DFT results

PBEsol run on TaNbSb2 [P1], P1 order with 56% unlike pairs finished: mean atomic volume = 20.7 A^3/atom
PBE+D3(BJ) run on Al4SeS3 [P-6m2] finished: mean atomic volume = 22.2 A^3/atom